DFT results

ordered Ta₀.₄Nb₀.₆P (#187), neutral P vacancy (site 3 of 3), 30-atom simulation cell, with respect to the elemental phases
functional: PET-OMAD-S (machine-learned potential)
defect formation energy: 4.2 eV

Cd₅S₃SeTe (#8), neutral Se-on-S antisite defect (site 2 of 3), 30-atom simulation cell, with respect to the elemental phases
functional: PBE+D3
remark: doubtful: it includes the strain energy of another functional's geometry
defect formation energy: 0.2 eV

ordered Sn₀.₃₇₅Si₀.₆₂₅ (#160), neutral Si vacancy (site 2 of 5), supercell of 32 atoms, under silicon-rich conditions
functional: optB88-vdW
remark: doubtful: it includes the strain energy of another functional's geometry
defect formation energy: 1.4 eV

ScAl₂N₃ (#164), neutral H in an interstitial position, 36-atom simulation cell, with respect to the elemental phases
functional: PET-OMat-S (machine-learned potential)
defect formation energy: 1.5 eV

ordered MoS₁.₅Se₀.₅ (#25), neutral Se self-interstitial, 24-atom simulation cell, with respect to the elemental phases
functional: TPSS
remark: doubtful: it includes the strain energy of another functional's geometry
defect formation energy: 3.0 eV

Ga₂Al₅As₇ (#1), neutral As vacancy (site 2 of 4), 28-atom simulation cell, with respect to the elemental phases
functional: PET-MAD-S 1.6 (machine-learned potential)
defect formation energy: 4.1 eV

vacancy-ordered double perovskite Cs₂MoCl₆, neutral Cl self-interstitial, 36-atom simulation cell, with respect to the elemental phases
functional: DFT-PBEsol
remark: doubtful: it includes the strain energy of another functional's geometry
defect formation energy: 0.3 eV

ordered Ge₀.₂₅Si₀.₇₅O₂ (#10), neutral O vacancy (site 4 of 4), 48-atom simulation cell, with respect to the elemental phases
functional: DFT (LDA)
remark: doubtful: it includes the strain energy of another functional's geometry
defect formation energy: 7.1 eV

2H graphite (C), neutral vacancy (site 1 of 2), in-plane strain: +3% biaxial, plane: (0001), cell size: 48 atoms, μ_i = μ_i(pure element)
functional: rVV10
remark: doubtful: the cell's symmetry or starting geometry may have kept it from a lower structure
defect formation energy: 7.8 eV

B27-TiB, neutral Ti vacancy, supercell of 32 atoms, under titanium-rich conditions
functional: DFT-r2SCAN
defect formation energy: 5.2 eV

ZrTiAl2Sb2 (F222), neutral Ti-on-Sb antisite, 36-atom cell, from the pure elements
functional: MACE-MPA-0 (machine-learned potential)
defect formation energy: 0.2 eV

ordered Cu₂Sb₀.₅As₀.₅ (#99), neutral Sb vacancy, 24-atom simulation cell, with respect to the elemental phases
functional: DFT-PBEsol
remark: doubtful
defect formation energy: 1.7 eV